- Ti₆Be₂₃ [Fm3̄m, #225]: r2SCAN atomic volume 9.8 A^3/atom
- PdIrTe4 [P2/m]: r2SCAN+rVV10 elastic constant C46 3.8 GPa
- Sc3Zr3CuTe2 [P-62m]: r2SCAN occupation n_5s per Te atom 1.6, tellurium 5s band centre (filled states only, Fermi level at zero) -13.04 eV, occupation n_5p per Te atom 4.3, tellurium 5p band centre (filled states only, Fermi level at zero) -4.98 eV
- fergusonite TbNbO₄: HSE06 (remark: 4f levels left out) theoretical Eg 5.24 eV
- Ca₃Ni₇Sn₂ [R3̄m, #166]: r2SCAN D(EF) with spin-orbit interaction 0.51 per eV per atom
- BaCu₂SiSeS₃ [P1, #1]: r2SCAN elastic constant C44 17.4 GPa, elastic constant C55 10.6 GPa, elastic constant C66 19.8 GPa, elastic constant C14 3.6 GPa, elastic constant C15 0.8 GPa, elastic constant C16 9.9 GPa
- Ti2CoNi [P4/mmm]: r2SCAN maximum integrated spin magnetization within an atomic sphere 1.49 μB
- RbNaPaBr₆ [P3̄1c, #163]: r2SCAN+rVV10 depth of the opposite-spin VBM below the overall VBM 2.46 eV, opposite-spin CBM relative to the overall CBM 0.42 eV
- Pd2Au3Bi2 [P-1]: r2SCAN atomic volume 20.5 A^3/atom
- CaZr(AsO4)2 [I-4m2]: r2SCAN occupation n_2p per O atom 5.0, occupied O 2p band center relative to the valence band maximum -2.11 eV
- Ba₂AlH₇ [C2/c, #15]: r2SCAN shifted to the HSE06 gap absorption threshold for vertical transitions at α = 1 μm⁻¹ 4.18 eV, theoretical absorption onset relative to the band gap 0.18 eV, absorption threshold for vertical transitions at α = 10 μm⁻¹ 4.40 eV, absorption coefficient at 589 nm from direct transitions 0.00 per μm, ideal solar cell efficiency for a 0.5 μm thick absorber with direct absorption only 0.0 %
- Y₃Fe [Cmcm, #63]: r2SCAN shear modulus G 27.8 GPa, Young modulus 69.4 GPa, Poisson's ratio ν 0.25, ρ_calc 4.91 g/cm^3, bulk modulus (K) 45.6 GPa, universal anisotropy index (5G_V/GR + KV/KR − 6) 0.24